At the r²SCAN+rVV10 level, the band of the rock of NH2 bonded to Al and N (mixed with the twist of NH2 bonded to Al and N; one mode per cell) at the reacting site after the step N2H4(g) → N2H3* + H* (at two bonded surface atoms (bare Al and bare N)) on clean AlN(10-10) (lateral cell size 1.2 nm²) (remark: the product may have lower forms) shows a contribution of the assigned motion to the band of 58 %.